* GaGe2Bi [I-42d]: PBEsol bulk modulus B 51 GPa